La4SnBi2 (I-42d, tetragonal) by r2SCAN+rVV10 → elongation of the equilibrium shape 1, flatness of the equilibrium shape 1, mean surface energy of the equilibrium shape 0.96 J/m², formation energy of a 5 nm particle -0.823 eV per atom, sphericity of the equilibrium shape 0.99
Sb7O6F9 (Aem2, orthorhombic) by DFT (r2SCAN) → shear modulus 13 GPa, Young's modulus 32 GPa
Ta2MoRe (Fm-3m, cubic) by DFT (r2SCAN) → energy of formation -0.4 eV per atom
Ni3Zn22 (C2/m, monoclinic) by DFT (r2SCAN) → volume 14 Å³ per atom